Computed values

Hf8AlGa3S2 [P1] / r2SCAN / crystallographic density Dx 10.97 g/cc / average nearest-neighbor distance 2.483 angstrom / unit-cell parameter a 5.785 angstrom / b 6.803 angstrom / cell parameter along the c axis 7.404 angstrom / average distance from Ga to the nearest atom 2.478 angstrom
Ga4Cu2EuBa [Amm2] / PBEsol / crystallographic density Dx 7.006 g/cc / average nearest-neighbor distance 2.656 angstrom / unit-cell parameter a 7.004 angstrom / b 4.049 angstrom / cell parameter along the c axis 11.62 angstrom / Ba–neighbour distance averaged over the 19 closest atoms 3.572 angstrom
Hf2ZrTiPt4S16 [C2/m] / HSE06+D3 / crystallographic density Dx 6.034 g/cc / average nearest-neighbor distance 2.416 angstrom / unit-cell parameter a 16.40 angstrom / b 7.112 angstrom / cell parameter along the c axis 11.77 angstrom / lattice angle β of the conventional cell 134.2 °
Au3AgLa4Si4 [Imm2] / r2SCAN / crystallographic density Dx 8.062 g/cc / average nearest-neighbor distance 2.779 angstrom / unit-cell parameter a 4.398 angstrom / b 16.82 angstrom / cell parameter along the c axis 7.610 angstrom / Au–neighbour distance averaged over the 3 closest atoms 2.534 angstrom
PdPt7Te12 [Pm] / PBEsol / crystallographic density Dx 10.68 g/cc / average nearest-neighbor distance 2.652 angstrom / unit-cell parameter a 6.946 angstrom / b 4.013 angstrom / cell parameter along the c axis 16.91 angstrom / lattice angle β of the conventional cell 97.90 °
In5CP4 [I4/m] / PBEsol / crystallographic density Dx 6.231 g/cc / average nearest-neighbor distance 2.523 angstrom / unit-cell parameter a 8.420 angstrom / cell parameter along the c axis 5.338 angstrom / P–neighbour distance averaged over the 6 closest atoms 2.724 angstrom
Mg2La4Ir5RhGa8 [I-42m] / r2SCAN / crystallographic density Dx 9.422 g/cc / average nearest-neighbor distance 2.690 angstrom / unit-cell parameter a 5.938 angstrom / cell parameter along the c axis 22.25 angstrom / Ir–neighbour distance averaged over the 5 closest atoms 2.574 angstrom / Rh–neighbour distance averaged over the 5 closest atoms 2.709 angstrom
Y2SnS [I41/amd] / r2SCAN / crystallographic density Dx 5.251 g/cc / average nearest-neighbor distance 2.869 angstrom / unit-cell parameter a 5.951 angstrom / cell parameter along the c axis 11.74 angstrom / Sn–neighbour distance averaged over the 6 closest atoms 2.997 angstrom
Mg4CaBa3P4H4 [I4mm] / HSE06 / crystallographic density Dx 3.361 g/cc / average nearest-neighbor distance 2.518 angstrom / unit-cell parameter a 6.034 angstrom / cell parameter along the c axis 18.38 angstrom / Ba–neighbour distance averaged over the 4 closest atoms 2.647 angstrom / Ca–neighbour distance averaged over the 4 closest atoms 2.327 angstrom
Hg3Mg2Te5 [F222] / HSE06 / crystallographic density Dx 6.168 g/cc / average nearest-neighbor distance 2.815 angstrom / Hg–neighbour distance averaged over the 4 closest atoms 2.842 angstrom
BeMnSe2 [P-4m2] / r2SCAN / crystallographic density Dx 4.353 g/cc / average nearest-neighbor distance 2.342 angstrom / Be–neighbour distance averaged over the 4 closest atoms 2.281 angstrom / Mn–neighbour distance averaged over the 4 closest atoms 2.524 angstrom
HfPdGe [Pnma] / r2SCAN / crystallographic density Dx 11.81 g/cc / average nearest-neighbor distance 2.601 angstrom / unit-cell parameter a 6.649 angstrom / b 3.933 angstrom / cell parameter along the c axis 7.693 angstrom / Hf–neighbour distance averaged over the 15 closest atoms 3.085 angstrom
Al8Ag8Ca3Sr [I4mm] / r2SCAN / crystallographic density Dx 5.091 g/cc / average nearest-neighbor distance 2.745 angstrom / Sr–neighbour distance averaged over the 16 closest atoms 3.457 angstrom / Ca–neighbour distance averaged over the 16 closest atoms 3.422 angstrom
Al4BN4P [Cm] / r2SCAN / crystallographic density Dx 3.176 g/cc / average nearest-neighbor distance 1.825 angstrom / unit-cell parameter a 16.91 angstrom / b 3.079 angstrom / cell parameter along the c axis 4.255 angstrom / lattice angle β of the conventional cell 103.9 °
GaIn2S4 [P2_1/m] / rev-vdW-DF2 / crystallographic density Dx 4.767 g/cc / average nearest-neighbor distance 2.522 angstrom / unit-cell parameter a 6.555 angstrom / b 3.755 angstrom / cell parameter along the c axis 12.32 angstrom / lattice angle β of the conventional cell 100.7 °
Pt2Se3S [P-3m1] / r2SCAN+D3(BJ) / crystallographic density Dx 8.902 g/cc / average nearest-neighbor distance 2.459 angstrom / unit-cell parameter a 7.357 angstrom / cell parameter along the c axis 5.247 angstrom / Se–neighbour distance averaged over the 3 closest atoms 2.510 angstrom / S–neighbour distance averaged over the 3 closest atoms 2.398 angstrom